Formula; Case; Functional; Remark; Result
gaseous ScI2; name: scandium diiodide; ωB97X-D3(BJ); -; "Hirshfeld charge on the Sc atom 0.53 e; Hirshfeld charge on each I atom -0.26 e; Hirshfeld spin population on the Sc atom 0.98; Hirshfeld spin population on each I atom 0.01"
gaseous ScH(OMe)2⁻; doublet, anion of: hydridodimethoxoscandium; ωB97X-D3(BJ); -; "Hirshfeld charge on the Sc atom 0.07 e; Hirshfeld charge on the lone H on the central Sc -0.29 e; Hirshfeld charge on each methoxo ligand -0.39 e; Hirshfeld spin population on the Sc atom 0.93; Hirshfeld spin population on the lone H on the central Sc 0.01; Hirshfeld spin population on each methoxo ligand 0.03"
gaseous ScCp3; name: tris(cyclopentadienyl)scandium; ωB97X-D3(BJ); -; "Hirshfeld charge on the Sc atom 0.43 e; Hirshfeld charge on each cyclopentadienyl ligand -0.15 e"
gaseous ScS⁻; singlet, anion of: scandium monosulfide; ωB97X-D3(BJ); -; "Hirshfeld charge on the Sc atom -0.32 e; Hirshfeld charge on the S atom -0.68 e"
gaseous ScH3⁻; doublet, anion of: scandium trihydride; ωB97X-D3(BJ); -; "Hirshfeld charge on the Sc atom -0.06 e; Hirshfeld charge on each H atom -0.31 e; Hirshfeld spin population on the Sc atom 0.98; Hirshfeld spin population on each H atom 0.01"
gaseous ScI; name: scandium monoiodide; ωB97X-D3(BJ); a ground state's spin is unsure; "Hirshfeld charge on the Sc atom 0.28 e; Hirshfeld charge on the I atom -0.28 e; Hirshfeld spin population on the Sc atom 1.96; Hirshfeld spin population on the I atom 0.04"
gaseous Sc(MeCp)⁻; doublet, anion of: (methylcyclopentadienyl)scandium; ωB97X-D3(BJ); -; "Hirshfeld charge on the Sc atom -0.51 e; Hirshfeld charge on the methylcyclopentadienyl ligand -0.49 e; Hirshfeld spin population on the Sc atom 0.86; Hirshfeld spin population on the methylcyclopentadienyl ligand 0.14"
gaseous ScCl3(C2H4); name: trichloro(ethylene)scandium; ωB97X-D3(BJ); -; "Hirshfeld charge on the Sc atom 0.51 e; Hirshfeld charge on each Cl atom -0.25 e; Hirshfeld charge on the ethylene ligand 0.24 e"
gaseous Sc(vinyl)Cl2⁺; doublet, rearranged, cation of: dichloro(vinyl)scandium; ωB97X-D3(BJ); -; "Hirshfeld charge on the Sc atom 0.85 e; Hirshfeld charge on each Cl atom -0.13 e; Hirshfeld spin population on the Sc atom 0.10; Hirshfeld spin population on each Cl atom 0.00"
gaseous Sc(OMe)⁻; doublet, anion of: methoxoscandium; ωB97X-D3(BJ); -; "Hirshfeld charge on the Sc atom -0.57 e; Hirshfeld charge on the methoxo ligand -0.43 e; Hirshfeld spin population on the Sc atom 0.99; Hirshfeld spin population on the methoxo ligand 0.01"
gaseous Sc(OMe)⁺; doublet, cation of: methoxoscandium; ωB97X-D3(BJ); -; "Hirshfeld charge on the Sc atom 1.15 e; Hirshfeld charge on the methoxo ligand -0.15 e; Hirshfeld spin population on the Sc atom 1.00; Hirshfeld spin population on the methoxo ligand 0.00"
gaseous Sc(MeCp)3⁻; doublet, anion of: tris(methylcyclopentadienyl)scandium; ωB97X-D3(BJ); -; "Hirshfeld charge on the Sc atom 0.29 e; Hirshfeld charge on each methylcyclopentadienyl ligand -0.43 e; Hirshfeld spin population on the Sc atom 0.74; Hirshfeld spin population on each methylcyclopentadienyl ligand 0.09"
gaseous ScCl2(SH); name: dichloro(sulfanyl)scandium; ωB97X-D3(BJ); -; "Hirshfeld charge on the Sc atom 0.66 e; Hirshfeld charge on each Cl atom -0.24 e; Hirshfeld charge on the sulfanyl ligand -0.17 e"
gaseous ScS; name: scandium monosulfide; ωB97X-D3(BJ); -; "Hirshfeld charge on the Sc atom 0.49 e; Hirshfeld charge on the S atom -0.49 e; Hirshfeld spin population on the Sc atom 1.01; Hirshfeld spin population on the S atom -0.01"
gaseous ScCl3(PH3); name: trichloro(phosphine)scandium; ωB97X-D3(BJ); -; "Hirshfeld charge on the Sc atom 0.46 e; Hirshfeld charge on each Cl atom -0.26 e; Hirshfeld charge on the phosphine ligand 0.32 e"
gaseous Sc(SH); name: (sulfanyl)scandium; ωB97X-D3(BJ); a ground state's spin is unsure; "Hirshfeld charge on the Sc atom 0.25 e; Hirshfeld charge on the sulfanyl ligand -0.25 e"